Calculated properties

Formula & Symmetry & System & Functional & Remark & Result & expt. \\
\hline
CsCl-type IrAl & - & - & WC & doubtful & DOS within ~0.2 eV of EF 0.238 states/eV per atom & - \\
ordered AlAs0.2Sb0.8 & R3m, No. 160 & - & PET-OMAD-S (machine-learned potential) & - & bulk modulus K 54 GPa & - \\
Mg7La & P4/mmm, No. 123 & - & PBE+SOC & doubtful: it includes the strain energy of another functional's geometry & ΔEf -0.04 eV/atom & - \\
VWGe4 & Pmc21 & - & DFT-PBE & - & theoretical energy band gap 0.00 eV & - \\
InSn5 & F222, No. 22 & -2% biaxial strain in the (001) plane & DFT-PBE & - & average volume per atom 27.7 Å³/atom & - \\
LiRhSc2 & Fm-3m & - & DFT-r2SCAN & - & DOS within ~0.2 eV of EF 0.605 states/eV per atom; average Fermi velocity 4.130 10⁵ m/s & - \\
Sr2TiRuO6 & P4/mmm & +2.4% biaxial strain in the (100) plane & DFT-r2SCAN & - & average volume per atom 12.5 Å³/atom & - \\
CuFeBr4 & Cmmm, No. 65 & - & DFT-PBEsol & - & magnetic moment 0.72 Bohr magnetons per atom & - \\
tetragonal zirconium dioxide & - & -3% uniaxial strain along [001] & RPBE & - & theoretical lowest direct bandgap 3.830 eV & ZrO2 (tetragonal, P42/nmc): smallest direct gap = 5.87 eV (film, nanostructure, 5 nm layers in Al2O3 nanolaminate, Al2O3 absorption subtracted, optical transmission and reflection) \\
Mg3SSeTe & Imm2, No. 44 & - & DFT-PBEsol & without LO-TO splitting & maximum zone-center phonon frequency (no LO-TO splitting) 328 1/cm & - \\
TbCdAs & P-6m2, No. 187 & - & DFT-PBEsol & - & magnetic moment 1.95 Bohr magnetons per atom & - \\
Zn6SeSTe4 & P3, No. 143 & - & DFT-r2SCAN & - & electron effective mass m* 0.15 mₑ & - \\
BaHfO2S & P4/mmm, No. 123 & on the lattice of PbHfO2S & AM05 & - & electron effective mass m* 0.39 mₑ & - \\
Cd3SeTe2 & Imm2 & at 4 GPa & DFT-PBEsol & - & d_max from Se to its first coordination shell 2.592 Å; ΔV/V -7.128 % & - \\
Ca4Bi2O & I4/mmm & - & PET-OMAD-S (machine-learned potential) & without LO-TO splitting & maximum zone-center phonon frequency (no LO-TO splitting) 318 1/cm & - \\
Co3GeSi2 & Cmmm, No. 65 & - & PET-OMat-S (machine-learned potential) & without LO-TO splitting & maximum zone-center phonon frequency (no LO-TO splitting) 331 1/cm & - \\
CdCl2 & R-3m & +3% shear strain between [1-100] and [0001] & r2SCAN+D3(BJ) & without LO-TO splitting & maximum zone-center phonon frequency (no LO-TO splitting) 234 1/cm & - \\
La2SO6 & C2/c, No. 15 & -0.8% biaxial strain in the (010) plane & DFT-PBE & - & theoretical lowest direct bandgap 4.954 eV & unstrained La2SO6 (monoclinic, C2/c): band gap = 5.3 eV \\
InSb3Se2Te4 & - & two-dimensional crystal & DFT (LDA) & - & theoretical energy band gap 0.44 eV & - \\
AgBiO2 & P4mm, No. 99 & - & PBE+D3(BJ) & - & ΔEf -0.60 eV/atom & - \\
GaAl2P2As & Imm2, No. 44 & +3% shear strain between [001] and [100] & DFT-PBE & without LO-TO splitting & maximum zone-center phonon frequency (no LO-TO splitting) 430 1/cm & - \\
NbW3Se8 & - & sheet, on the lattice of NbW3S8 & DFT-PBE & - & DOS within ~0.2 eV of EF 0.415 states/eV per atom & - \\
ScIn2AlO6 & R3, No. 146 & at 5 GPa & PET-OMat-S (machine-learned potential) & - & average volume per atom 11.4 Å³/atom & - \\
Na5LiSe3 & P-62m & at 2 GPa & DFT-PBE & - & cell length a 7.785 Å; lattice parameter c 4.117 Å; mass per unit volume 2.757 g/cm³; mean distance to the closest neighbouring atom 2.679 Å; average distance from the Na site to the atoms in its nearest-neighbour shell 2.991 Å & - \\